Simulation summary

| formula | space group | theory | remark | result |
|---|---|---|---|---|
| elpasolite Cs2LiLaCl6 | Fm-3m | r²SCAN+rVV10 | - | formation energy per atom -2.53 eV/atom |
| MgTi₂O₄ | #74 | r²SCAN+U | - | V_zz at the Mg nucleus -0.31 ×10²¹ V/m²; electric field gradient asymmetry η at the magnesium nucleus 0.85; magnitude of C_Q(Mg) 1.47 MHz; maximum magnesium nuclear quadrupole resonance (NQR) frequency 0.400 MHz |
| La₃Ir₂ | #148 | r2SCAN | - | elastic stiffness constant C15 4.3 GPa |
| TaNbCSe₂ | #156 | r²SCAN+rVV10 | metallic, and in good metals electrons carry most of the heat | ratio of bulk to shear moduli (K/G) 1.47; P-wave velocity V_P 4.00 km/s; S-wave velocity V_S 2.39 km/s; average elastic wave velocity v_m 2.65 km/s; Debye temp. 304 K; minimal lattice thermal conductivity (k_min) 0.73 W m⁻¹ K⁻¹ |
| SrLaBi2S6 | P21/c | r²SCAN+rVV10 | - | m_e* 0.51 m_0 |
| CsAcMo2O7 | P4/mmm | HSE06 | - | size of the largest magnetic moment inside any molybdenum atomic sphere 0.39 μ_B |
| AgMgScF₆ | #163 | HSE06 | - | calculated VBM–CBM gap 5.23 eV |
| Bi₃Al₅S₁₂ | #230 | r²SCAN shifted to the HSE06 gap | - | direct optical absorption onset E_onset at 10 μm⁻¹ 3.25 eV; absorption coefficient at 589 nm from direct transitions 0.00 per μm; photovoltaic efficiency limit of a 0.5 μm film from direct optical transitions 4.5 % |
| RhAu₃Zn₇ | #63 | r2SCAN | - | N(E_F) with SOC 0.28 per eV per atom |
| CrP₂ | #12 | r2SCAN | - | DOS(E_F) 0.20 per eV per atom |
| Ba2TeS | P4/mmm | r²SCAN+rVV10 shifted to the HSE06 gap | - | RI (long-wavelength limit) 2.23; electronic part of the relative permittivity (ε_el) 4.97; real part of the complex refractive index at 589 nm 2.40; optical anisotropy Δn in the long-wavelength limit 0.011; birefringence at 589 nm 0.025; direct optical absorption onset E_onset at 1 μm⁻¹ 2.76 eV |
| Tl5Zr2F13 | C2/m | r2SCAN | - | V_zz at the Zr nucleus -4.47 ×10²¹ V/m²; electric field gradient asymmetry η at the zirconium nucleus 0.96; magnitude of C_Q(Zr) 19.0 MHz; maximum zirconium nuclear quadrupole resonance (NQR) frequency 5.06 MHz |
| Sr₂Au₂Sn | #71 | r2SCAN | - | Au 5d orbital occupancy per atom 9.8; DOS-weighted average of E − E_F over occupied Au 5d states -4.72 eV; Sn 5s orbital occupancy per atom 1.7; DOS-weighted average of E − E_F over occupied Sn 5s states -7.13 eV; Sn 5p orbital occupancy per atom 3.7; DOS-weighted average of E − E_F over occupied Sn 5p states -2.05 eV |
| NbCo₂Rh | #123 | r2SCAN | - | avg. Bader charge (Nb) 1.30 e; avg. Bader charge (Co) -0.21 e; avg. Bader charge (Rh) -0.88 e |
| Ag₃PtCl₂F₆ | #12 | r2SCAN | - | V_zz at the Cl nucleus 12.7 ×10²¹ V/m²; electric field gradient asymmetry η at the chlorine nucleus 0.73; magnitude of C_Q(Cl) 25.2 MHz; maximum chlorine nuclear quadrupole resonance (NQR) frequency 13.7 MHz |
| La₂PdInO₆ | #14 | r2SCAN | - | rate of change of the band gap with pressure -10.0 meV/GPa; calculated band gap volume deformation potential 1.56 eV; calculated hydrostatic deformation potential of the lowest direct gap (dE/d ln V) 1.07 eV; relative change in magnetic moment per unit volumetric strain, (dM/M)/(dV/V) 0.26; bulk modulus under hydrostatic loading 155 GPa |